DFT results

1. hexagonal Ti5Sn3 in P6_3/mcm, hexagonal, Bi on the Sn site, sublattice concentration 1/12: PET-OMat-S (machine-learned potential) ΔE_sub 0.6 eV
2. rhombohedral BaIrNiZn in R3m, rhombohedral, Mg on the Zn site, sublattice concentration 1/8: LDA (remark: doubtful: it includes the strain energy of another functional's geometry) ΔE_sub 0.5 eV
3. orthorhombic LaNiAuSn2 in Cmme, orthorhombic, Sb on the Sn site (5-fold site), sublattice concentration 1/12: PBEsol ΔE_sub -0.1 eV
4. monoclinic MgZn6S3Te4 in Cm, monoclinic, P on the Te site (site 3 of 4), sublattice concentration 1/12: r²SCAN+D3(BJ) (remark: doubtful) ΔE_sub 1.1 eV
5. monoclinic Ta3W3Mo in Cm, monoclinic, Nb on the W site (site 1 of 3), sublattice concentration 1/12: HSE06 ΔE_sub 0.0 eV
6. monoclinic CoCuF6 in C2/m, monoclinic, Cd on the Cu site, sublattice concentration 1/4: r2SCAN (remark: doubtful: it includes the strain energy of another functional's geometry) ΔE_sub -1.0 eV
7. Ca2Ni4AlSi3 in C222, Sb substituting for Si (4-fold site), 1 in 9: PET-OMAD-S (machine-learned potential) ΔE_sub 0.3 eV
8. tetragonal Ti4MoCo3 in P4/mmm, tetragonal, Zr on the Ti site (next to 4 Co, 4 Mo and 6 Ti), sublattice concentration 1/16: PET-MAD-S 1.6 (machine-learned potential) ΔE_sub 0.6 eV
9. monoclinic La3Pd2Sn4 in C2/m, monoclinic, Lu on the La site (8-fold site), sublattice concentration 1/12: r2SCAN ΔE_sub 1.0 eV
10. tetragonal Hg2ZnTe3 in I-4m2, tetragonal, Sb on the Te site (next to 4 Hg), sublattice concentration 1/15: PET-OMAD-S (machine-learned potential) ΔE_sub 0.8 eV
11. In5GaAs4Sb2 in P3m1, Sn substituting for As (site 1 of 4), 1 in 12: BEEF-vdW (remark: doubtful: it includes the strain energy of another functional's geometry) ΔE_sub 1.1 eV
12. scandium(III) iodide, Y on the Sc site in a sheet, sublattice concentration 1/8: PBEsol ΔE_sub -0.6 eV
13. chalcopyrite CuAlS2 in I-42d, Li substituting for Cu, 1 in 10: HSE06 ΔE_sub -1.7 eV
14. CaYAuGe in F-43m, Ga substituting for Ge, 1 in 8: HSE06 ΔE_sub 0.1 eV
15. cubic HfTiMn4 in F-43m, cubic, vanadium on the Ti site, sublattice concentration 1/4: PBEsol ΔE_sub 0.7 eV
16. beta′-molybdic anhydride in P2_1/c, monoclinic, La on the Mo site (site 2 of 2), sublattice concentration 1/8: PBEsol ΔE_sub 3.0 eV
17. monoclinic iron(III) titanate in C2/c, monoclinic, Co on the Fe site, sublattice concentration 1/8: PBEsol ΔE_sub 1.2 eV
18. orthorhombic Zr5SnGe2 in Fmmm, orthorhombic, Ga on the Sn site, sublattice concentration 1/4: r2SCAN ΔE_sub 0.4 eV
19. monoclinic indium pyrosilicate in C2/m, monoclinic, W on the In site, sublattice concentration 1/6: PBEsol ΔE_sub 2.2 eV
20. rhombohedral MgCrF6 in R-3, rhombohedral, Fe on the Cr site, sublattice concentration 1/4: r²SCAN+rVV10 ΔE_sub 3.1 eV
21. tetragonal CuAl3 in I4/mmm, tetragonal, Hg on the Al site (site 1 of 2), sublattice concentration 1/24: r²SCAN+SOC ΔE_sub 0.5 eV
22. Y3Rh2NiIn3 in P31m, Lu substituting for Y, 1 in 9: HSE06 (remark: doubtful: it includes the strain energy of another functional's geometry) ΔE_sub 0.1 eV
23. monoclinic zirconium disilicide in C2/c, monoclinic, In on the Zr site, sublattice concentration 1/10: PBEsol ΔE_sub 5.1 eV
24. hexagonal Co3Si in P6_3/mmc, hexagonal, Nb on the Co site, sublattice concentration 1/18: r²SCAN+rVV10 ΔE_sub 0.0 eV